First-principles data

Crystal  Symmetry  System  Theory  DOS near E$_F$ (about ±0.4 eV) [states/eV per atom]
Ni$_4$GaAl$_3$  P4/mmm  In$_{Al}$ center (site 1 of 2), 16.7% In  DFT (PBEsol)  0.440